With optB86b-vdW, we obtain for Cr1 N1 Ti1 (space group P4/nmm) a density of electronic states g(E) within roughly 0.2 eV on either side of the Fermi level of 0.594 states/eV per atom. Calculations on Ga2AlAs3 (space group I-4m2) (+2% biaxial strain in the (001) plane) with DFT-HSE06 yield a computed lowest direct band-gap energy E_dir of 1.437 eV. Calculations on Ca2 P2 Sr1 (space group P-3m1) with DFT-HSE06 yield a computed band gap of 2.34 eV. Calculations on Ge1 Lu1 N1 O2 (space group Imma) with DFT-HSE06 yield a computed lowest direct band-gap energy E_dir of 2.950 eV and a harmonic average of the effective mass of holes over crystal directions of 0.704 mₑ. Calculations on Ga2 Pd1 Pt1 Ti2 (space group P-6m2) (pressurized to 12 GPa) with PBEsol+DMFT yield a maximum dynamically screened moment of a d shell in the paramagnetic state of 0.137 μB, a max. d-shell μ_inst of 1.615 μB and a mass enhancement m*/m of 1.149. Calculations on Co1 Cu2 In1 Sn8 (space group I4/mmm) with HSE12s yield a density of electronic states g(E) within roughly 0.4 eV on either side of the Fermi level of 0.451 states/eV per atom. Calculations on Ga2AlSbTe3 (space group Cm) with r2SCAN+SOC yield a formation energy per atom of -0.37 eV atom⁻¹. With DFT-PBEsol, we obtain for ordered InAs0.4Sb0.6 (space group R3m) an atomic volume of 32.0 Å³ per atom. With PBEsol+SOC, we obtain for Fe2 Gd1 Si2 (space group I4/mmm) a density of electronic states g(E) within roughly 0.2 eV on either side of the Fermi level of 0.923 states/eV per atom, a maximum site-projected spin moment of 6.768 μB and a magnitude of the largest atomic orbital magnetic moment of 0.021 μB. Calculations on B1 N3 Ti4 (space group Pm-3m) with DFT-PBEsol (remark: without LO-TO splitting) yield a top zone-centre optical mode of 672 cm^-1. With RS-DDH, we obtain for Al1 Ga2 N4 Y1 (space group Pm) a computed lowest direct band-gap energy E_dir of 3.091 eV. Calculations on Ca3 O4 V1 (space group P2/c) with DFT-HSE06 yield a computed band gap of 3.29 eV. Calculations on La1 Sc1 Se2 (space group R3m) with DFT-PBEsol (remark: without LO-TO splitting) yield a top zone-centre optical mode of 242 cm^-1. With DFT-HSE06, we obtain for Ba2 Hf1 O6 Ta1 (space group Fm-3m) a density of electronic states g(E) within roughly 0.2 eV on either side of the Fermi level of 0.163 states/eV per atom. With WC, we obtain for ErPtSb (space group F-43m) a density of electronic states g(E) within roughly 0.2 eV on either side of the Fermi level of 5.919 states/eV per atom, an average v_F of 0.381 10⁵ m/s, a spin polarisation in the vicinity of the Fermi level of -94.81 % and a maximum site-projected spin moment of 2.607 μB. With PET-OMat-S (machine-learned potential), we obtain for Mo1 Ni1 Ru1 W1 (space group P-1) an atomic volume of 14.0 Å³ per atom.